Relaxed structures from a DFT study of Sc(Me-amd)3 adsorbed on Al/Sc-terminated Al3Sc(111) precovered with 3.4 C2H5 per nm²

They can include metastable forms and reference structures, such as a clean host or a free molecule. Learned potentials proposed many of the starting structures, and made any amorphous part.

A slab (Al84C26H62N6Sc29), relaxed in rev-vdW-DF2 with the first 56 atoms held:
207
Lattice="15.3199 0 0 -7.66 13.2674 0 0 0 30" pbc="T T F"
Sc 0 0 6
Al 7.66 0 6
Al 2.736 0.948 6
Al 10.396 0.948 6
Sc 5.471 1.895 6
Al 13.131 1.895 6
Al 0.547 2.843 6
Al 8.207 2.843 6
Al 3.283 3.791 6
Sc 10.943 3.791 6
Al -1.641 4.738 6
Al 6.019 4.738 6
Sc 1.094 5.686 6
Al 8.754 5.686 6
Al -3.83 6.634 6
Al 3.83 6.634 6
Al -1.094 7.581 6
Sc 6.566 7.581 6
Al 1.641 8.529 6
Al 9.301 8.529 6
Sc -3.283 9.477 6
Al 4.377 9.477 6
Al -0.547 10.424 6
Al 7.113 10.424 6
Al -5.471 11.372 6
Sc 2.189 11.372 6
Al -2.736 12.32 6
Al 4.924 12.32 6
Al 6.019 0.316 8.364
Al 13.678 0.316 8.364
Al 1.094 1.264 8.364
Sc 8.754 1.264 8.364
Al 3.83 2.211 8.364
Al 11.49 2.211 8.364
Sc -1.094 3.159 8.364
Al 6.566 3.159 8.364
Al 1.641 4.107 8.364
Al 9.301 4.107 8.364
Sc 4.377 5.054 8.364
Al 12.037 5.054 8.364
Al -0.547 6.002 8.364
Al 7.113 6.002 8.364
Al 2.189 6.95 8.364
Sc 9.848 6.95 8.364
Al -2.736 7.897 8.364
Al 4.924 7.897 8.364
Sc 0 8.845 8.364
Al 7.66 8.845 8.364
Al -4.924 9.793 8.364
Al 2.736 9.793 8.364
Al -2.189 10.74 8.364
Sc 5.471 10.74 8.364
Al 0.547 11.688 8.364
Al 8.207 11.688 8.364
Sc -4.377 12.636 8.364
Al 3.283 12.636 8.364
Sc 12.068 0.635 10.679
Al 7.084 1.602 10.681
Sc 2.179 2.529 10.688
Al 4.897 3.474 10.739
Al 2.733 5.355 10.74
Al 10.402 5.379 10.724
Al 0.575 7.249 10.744
Al 8.151 7.283 10.713
Sc 3.311 8.217 10.705
Al 1.679 12.957 10.701
Al 4.319 0.57 10.796
Al -0.551 1.599 10.8
Al 9.791 2.488 10.78
Al 12.578 3.47 10.769
Al -0.015 4.397 10.793
Sc 7.644 4.425 10.775
Al 5.446 6.277 10.792
Al -4.373 8.176 10.759
Al -1.603 9.163 10.784
Al 6.016 9.194 10.816
Al 1.091 10.094 10.806
Sc 8.793 10.08 10.772
Al -3.811 11.029 10.771
Al 3.842 11.067 10.754
Sc -1.083 12.035 10.789
Al 6.588 12.008 10.781
Al -6.011 12.942 10.806
Sc -2.155 6.317 10.867
Al 7.805 0.197 12.943
Al 8.751 5.877 12.921
Al 10.44 0.881 13.039
Al 3.749 6.532 12.993
Al 2.665 0.965 13.131
Sc 5.446 1.842 13.05
Al 13.042 1.938 13.145
Al 0.571 2.84 13.135
Al 3.312 3.779 13.146
Sc 10.805 3.775 13.098
Al 11.334 6.608 13.106
Al 1.652 8.495 13.077
Al 7.129 10.498 13.063
Al 4.897 12.254 13.105
Sc 1.025 5.666 13.245
Sc 6.447 7.584 13.199
Al -1.029 7.729 13.198
Sc -3.204 9.451 13.162
Al -0.502 10.549 13.232
Al -5.383 11.433 13.157
Sc 2.144 11.374 13.176
Sc 15.255 0.041 13.338
Al 8.122 2.867 13.268
Al 5.97 4.697 13.335
Al 4.306 9.464 13.263
Al -2.728 12.327 13.33
Al -1.725 4.67 13.516
Al 9.289 8.543 13.625
C 9.24 3.288 15.037
C 5.426 0.176 15.092
H 5.598 1.286 15.14
H 10.286 2.893 15.054
C -2.027 8.166 15.088
C 5.184 9.031 15.125
C 6.384 5.55 15.2
H 6.208 8.595 15.207
H -3.697 9.695 15.247
C 0.443 10.786 15.153
H 9.291 4.361 15.299
H -2.505 7.208 15.344
H 5.394 10.093 15.339
H 2.658 10.747 15.277
H 6.462 6.649 15.352
H 1.918 12.388 15.419
H -1.248 13.044 15.386
H 7.389 5.182 15.462
N 0.47 5.78 15.451
H 2.402 6.564 15.488
H -1.016 8.13 15.536
H 0.313 9.754 15.523
N -1.568 4.687 15.562
H -0.353 11.4 15.606
N 14.952 0.173 15.716
H 11.851 3.852 15.715
C 9.039 8.664 15.69
C 1.776 11.318 15.67
Sc -0.682 2.422 15.79
H 2.9 3.061 15.766
C -2.777 9.309 15.771
H 10.857 0.714 15.919
H 4.336 5.241 15.919
H -2.132 10.178 15.945
H -5.989 13.018 15.862
H 3.464 0.379 15.999
H 8.488 1.45 15.961
H 7.983 8.832 15.958
H 9.566 9.585 15.997
N 12.916 1.042 16.153
C 8.517 2.534 16.164
C 5.37 5.011 16.22
C -0.584 5.444 16.161
C 1.545 6.459 16.166
H 8.997 6.548 16.24
H 10.621 7.237 16.192
H 4.229 7.358 16.16
H 8.315 11.616 16.218
C -3.246 13.135 16.202
C 13.724 0.018 16.309
H 7.474 2.87 16.26
H 5.434 3.912 16.283
C 12.483 4.54 16.292
C 4.332 8.445 16.253
H 3.316 8.868 16.252
H -3.463 12.058 16.277
C -6.921 12.71 16.347
H 11.931 5.491 16.387
H 1.259 7.48 16.484
C 9.576 7.46 16.463
C 11.577 1.041 16.691
H -3.195 8.992 16.742
C 2.598 3.005 16.823
H 1.881 11.237 16.766
N 1.164 2.851 16.902
H 6.397 11.241 16.931
H 11.294 2.062 16.979
H 4.697 11.765 16.989
H 9.005 2.687 17.145
H 1.876 5.895 17.055
H 4.774 0.207 17.191
H 5.532 5.419 17.235
H 4.777 8.648 17.246
C 5.735 12.084 17.155
H 3.149 2.163 17.283
H 2.948 3.931 17.315
H 12.623 4.1 17.293
H -6.838 12.934 17.428
H 11.455 0.397 17.578
C -0.707 5.89 17.596
H 9.54 7.611 17.558
H -0.539 6.976 17.662
N -0.748 2.579 18.023
H -1.68 5.666 18.039
C 0.582 2.662 18.089
H 0.067 5.405 18.212
H 5.843 12.33 18.226
H 12.719 2.203 18.899
C 13.778 2.254 19.186
H 2.006 1.632 19.327
C 1.383 2.54 19.361
H 2.075 3.391 19.457
H 14.038 1.275 19.637
H -1.46 3.015 19.985
H 0.749 2.496 20.252
